First-principles data

Calculations on C24H24O18Yb2 (P-1) with r²SCAN+rVV10 yield a shear modulus of 9.2 GPa, a Young's modulus of 25.0 GPa, a Poisson ratio of 0.36, a density of 2.38 g/cm³, a hydrostatic bulk modulus of 21.8 GPa and a universal anisotropy index of 6.4.
Calculations on ordered Ba0.25Sr0.75BiO3 (P1) with r²SCAN yield a hole mass (at 7° from [110]) of 0.52 m_e, a hole mass (at 8° from [1−10]) of 1.4 m_e and a hole mass (along c) of 6.3 m_e.
Calculations on K2CdGeBr6 (R3) with r²SCAN+rVV10 shifted to the HSE06 gap yield a theoretical onset above band gap of 0.64 eV, an onset of direct absorption at 10 per μm of 3.14 eV, a direct absorption at 589 nm of 0.00 per μm and an efficiency of an ideal solar cell 0.5 μm thick by direct absorption of 2.6 %.
With r²SCAN, we obtain for La2Zn5Al3 (Ibam) a nearest neighbours (Zn–Al) of 2.52 Å, a nearest neighbours (Zn–Zn) of 2.54 Å and a nearest neighbours (La–Zn) of 3.28 Å.